Simulation summary

We ran DFT-HSE06 on a neutral Ga vacancy in LaZn2GaGe (space group P4/nmm) (40-atom cell, from the pure elements) (remark: doubtful: it includes the strain energy of another functional's geometry) and found that its E_form is 1.27 eV.